DFT results

Mn2CoSb in F-43m, (110) surface, 4.2 Å film | DFT-LDA | net moment: 2.23 μB per atom
CsLiHgSe<sub>2</sub> in Cmme, No. 67, Ga on the Hg site, 1/6 substitution | HSE (remark: doubtful: it includes the strain energy of another functional's geometry) | substitution energy: 0.75 eV
ScNi5Ga7 in Imm2 | r2SCAN+rVV10 | energy of formation: -0.46 eV per atom
FeF<sub>3</sub> in I4<sub>1</sub>/amd, No. 141, Mg on the Fe site, 1/8 substitution | r2SCAN+rVV10 | substitution energy: -1.44 eV